Simulation summary

- Ca4SeTe3 (Cmmm, No. 65): r²SCAN hole effective mass m_h* harmonically averaged over directions 0.393 m₀
- AlPdGa (P-6m2): HSE06 lowest zone-centre optic mode frequency (negative when imaginary) 33.68 1/cm
- TaRhPtPd intermetallic (I-4m2, No. 119): SevenNet-0 (machine-learned potential) volume per atom 15.5 A^3/atom
- sodium gold barium selenide (NaAuBaSe2) (P2/c, No. 13): revTPSS (remark: doubtful: it includes the strain energy of another functional's geometry) ΔH_f -1.21 eV/atom
- rubidium lithium zinc sulfide (RbLiZnS2) (C2/c, No. 15), +3% biaxial strain in the (100) plane: PBEsol+D3(BJ) calculated E_g 2.39 eV
- magnesium cadmium oxide (Mg4CdO5) (C2/m, No. 12): PET-MAD-S 1.6 (machine-learned potential) lowest zone-centre optic mode frequency (negative when imaginary) 139.5 1/cm, average κ_L at 300 K 7.344 W/m·K, mean κ_lat of the monoisotopic crystal at T = 300 K 7.530 W/m·K
- wurtzite ZnSe: GLLB-SC calculated minimum direct energy gap 2.334 eV; vs measured: band gap = 2.8 eV (wurtzite, 0 K, direct)
- B1 HfN, +3.6% shear strain between [110] and [001]: r²SCAN (remark: without LO-TO splitting) highest phonon wavenumber at q = 0 (without LO–TO splitting) 496 1/cm
- nickel cobalt germanide (NiCo2Ge2) (P3m1, No. 156): r2SCAN+rVV10 calculated E_g 0.00 eV
- Ti2Ag (I4/mmm): PBEsol+DMFT max. long-lived d moment (PM state) 0.124 μ_B, maximum equal-time d-shell moment 1.679 μ_B, quasiparticle mass renormalisation 1.177
- Cs2TeBr3Cl3 (Cm, No. 8): r²SCAN ε(0) 7.3
- LiLa2CuO2Te2 (P-4m2): MACE-MPA-0 (machine-learned potential) (remark: without LO-TO splitting) highest phonon wavenumber at q = 0 (without LO–TO splitting) 424 1/cm